Simulation summary

compound, symmetry, functional, spectral reflectance R(λ) at 450 nm [%], spectral reflectance R(λ) at 550 nm [%], spectral reflectance R(λ) at 633 nm [%], spectral reflectance R(λ) at 650 nm [%]
Mg2Ir2B, Cmmm, r²SCAN, 40, 46, 47, 46